First-principles data

the gas-phase dissociative ionization e⁻ + Rh(Me-amd)(CO)2 → Rh(CO)2⁺ + Me-amd + 2 e⁻, Me-amd: N,N'-dimethylacetamidinato
functional: B2GP-PLYP-D3(BJ)//ωB97X-D3(BJ)
remark: not checked against measurements; a ground state's spin is unsure
thermochemical threshold energy at 0 K: 12.12 eV

gas-phase dissociative electron attachment e⁻ + Si(O)MeF → Si(O)Me⁻ + F
functional: r2SCAN-D4//ωB97X-D3(BJ)
remark: not checked against measurements
thermochemical threshold energy at 0 K: 4.61 eV

electron-attachment-induced cleavage of vapor-phase InH2F into neutral InH2 and the atomic fluorine anion
functional: r2SCAN-D4//ωB97X-D3(BJ)
remark: not checked against measurements
thermochemical threshold energy at 0 K: 1.76 eV

gas-phase dissociative electron attachment e⁻ + pyrimidine → C4H3N2 (SMILES [c]1cncnc1) + H⁻
functional: B2GP-PLYP-D3(BJ)//ωB97X-D3(BJ)
remark: not checked against measurements
thermochemical threshold energy at 0 K: 4.34 eV

gas-phase dissociative electron attachment e⁻ + SiMeBr → SiBr + CH3⁻
functional: r2SCAN-D4//ωB97X-D3(BJ)
remark: not checked against measurements
thermochemical threshold energy at 0 K: 2.98 eV

gas-phase DEA reaction NbCl5(AsH3) + e⁻ → NbCl4(AsH3)⁻ + Cl
functional: PBE0-D3(BJ)//ωB97X-D3(BJ)
remark: not checked against measurements
thermochemical threshold energy at 0 K: 0.41 eV

gas-phase reaction e + CrO2Cl(NH2) → CrO2(NH2) + Cl⁺ + 2e
functional: r2SCAN-D4//ωB97X-D3(BJ)
remark: not checked against measurements; the double hybrid and the other functionals disagree
thermochemical threshold energy at 0 K: 16.51 eV

gas-phase dissociative electron attachment e⁻ + ReO3(OMe) → ReO3 + OCH3⁻
functional: CCSD(T)//ωB97X-D3(BJ)
remark: not checked against measurements; some of this molecule's thresholds have a large triples correction
thermochemical threshold energy at 0 K: 2.66 eV

the gas-phase dissociative ionization e⁻ + MoF(OH) → MoF + OH⁺ + 2 e⁻
functional: PBE0-D3(BJ)//ωB97X-D3(BJ)
remark: not checked against measurements
thermochemical threshold energy at 0 K: 17.02 eV

the gas-phase dissociative ionization e⁻ + BHF → BH⁺ + F + 2 e⁻
functional: ωB97M-V//ωB97X-D3(BJ)
remark: not checked against measurements
thermochemical threshold energy at 0 K: 16.03 eV

gas-phase dissociative ionization e⁻ + SiMe2Et → SiMe2 + C2H5⁺ + 2 e⁻
functional: PBE0-D3(BJ)//ωB97X-D3(BJ)
remark: not checked against measurements
thermochemical threshold energy at 0 K: 10.79 eV

gas-phase ion-pair dissociation e⁻ + AlCl2Br → AlCl2⁺ + Br⁻ + e⁻
functional: B2GP-PLYP-D3(BJ)//ωB97X-D3(BJ)
remark: not checked against measurements
thermochemical threshold energy at 0 K: 8.78 eV

gas-phase dissociative ionization e⁻ + CH3CO → CH2=C=O⁺ + H + 2 e⁻, parent molecule: acetyl radical
functional: CCSD(T)//ωB97X-D3(BJ)
remark: not checked against measurements
thermochemical threshold energy at 0 K: 11.36 eV

gas-phase dissociative electron attachment e⁻ + InMe3(py) → InMe2(py) + CH3⁻, py: pyridine
functional: ωB97M-V//ωB97X-D3(BJ)
remark: not checked against measurements
thermochemical threshold energy at 0 K: 2.80 eV

gas-phase ion-pair formation e⁻ + ZnCl(StBu) → Zn(StBu)⁺ + Cl⁻ + e⁻
functional: ωB97M-V//ωB97X-D3(BJ)
remark: not checked against measurements
thermochemical threshold energy at 0 K: 8.44 eV

the gas-phase dissociative ionization e⁻ + ReO3Cl → ReO3⁺ + Cl + 2 e⁻
functional: CCSD(T)//ωB97X-D3(BJ)
remark: not checked against measurements; some of this molecule's thresholds have a large triples correction
thermochemical threshold energy at 0 K: 14.56 eV

gas-phase dissociative electron attachment e⁻ + In(MeCp)Me → In(MeCp)⁻ + CH3
functional: B2GP-PLYP-D3(BJ)//ωB97X-D3(BJ)
remark: not checked against measurements
thermochemical threshold energy at 0 K: 0.32 eV

gas-phase EI fragmentation SiOBr + e⁻ → [SiBr]⁺ + O + 2e⁻
functional: r2SCAN-D4//ωB97X-D3(BJ)
remark: not checked against measurements
thermochemical threshold energy at 0 K: 13.24 eV

gas-phase ion-pair formation e⁻ + AcOMe → OAc⁻ + CH3⁺ + e⁻, parent molecule: methyl acetate
functional: r2SCAN-D4//ωB97X-D3(BJ)
remark: not checked against measurements
thermochemical threshold energy at 0 K: 10.48 eV

gas-phase dissociative electron attachment e⁻ + SiEt(NMe2)2 → Si(NMe2)2 + C2H5⁻
functional: PBE0-D3(BJ)//ωB97X-D3(BJ)
remark: not checked against measurements
thermochemical threshold energy at 0 K: 2.05 eV

the gas-phase dissociative electron attachment e⁻ + Rh(Me-amd)(C2H4)2 → Rh(C2H4)2 + Me-amd⁻, Me-amd: N,N'-dimethylacetamidinato
functional: r2SCAN-D4//ωB97X-D3(BJ)
remark: not checked against measurements
thermochemical threshold energy at 0 K: 1.72 eV

gas-phase ion-pair dissociation e⁻ + CF3Cl → CF2Cl⁺ + F⁻ + e⁻
functional: CCSD(T)//ωB97X-D3(BJ)
remark: not checked against measurements
thermochemical threshold energy at 0 K: 10.41 eV

reaction NbCl5(NH3)(g) + e⁻ → NbCl5⁻(g) + NH3⁺(g) + e⁻
functional: r2SCAN-D4//ωB97X-D3(BJ)
remark: not checked against measurements
thermochemical threshold energy at 0 K: 8.02 eV

the gas-phase dissociative ionization e⁻ + Si(OMe)(OEt) → Si(OEt) + OCH3⁺ (rearranged) + 2 e⁻
functional: r2SCAN-D4//ωB97X-D3(BJ)
remark: not checked against measurements
thermochemical threshold energy at 0 K: 11.94 eV